DFT results

HISS gives a C dangling bond back-bonded to three Si atoms near the interface of SiO2 on the polar faces of 4H-SiC (model 3) (0.9 Å into the 4H-SiC from interface 2, the C face, (000-1), of 4H-SiC against SiO2) (remark: one site in one model; shallow levels aren't counted) a stable charge with the Fermi level at the VBM of 4H-SiC of 0.00 e and a stable charge with the Fermi level at the CBM of 4H-SiC of -1 e.